When the (201) surface plane of orthorhombic ordered Hf₀.₂₅Ti₀.₇₅N in Cmmm, no. 65 is calculated with r2SCAN meta-GGA, the surface formation energy is 1.5 J m⁻².
We ran r2SCAN+rVV10 on the (001) surface of Al2SiTe in C2/m and found that its surface formation energy is 0.1 J m⁻².
We ran r2SCAN+rVV10 on the (010) surface plane of olivine-type LiScSiO₄ (remark: may be polar) and found that its surface formation energy is 1.7 J m⁻².
When the (10-11) surface plane of trigonal LaAgZnAs₂ in P3m1, no. 156 is calculated with r2SCAN+rVV10, the surface formation energy is 0.7 J m⁻².
When the (11-21) surface plane of hexagonal La₂Cd₆Sn₃ in P-62m, no. 189 is calculated with r2SCAN meta-GGA, the surface formation energy is 0.7 J m⁻².
We ran r2SCAN meta-GGA on the (110) surface plane of sulvanite-type copper tantalum selenide and found that its surface formation energy is 0.6 J m⁻².
When the (101) surface plane of orthorhombic DyTcFe in Imma, no. 74 is calculated with r2SCAN meta-GGA, the surface formation energy is 2.0 J m⁻².
When the (103) surface plane of stannite Cu₂CdSiTe₄ in I-42m, no. 121 is calculated with r2SCAN+rVV10, the surface formation energy is 0.5 J m⁻².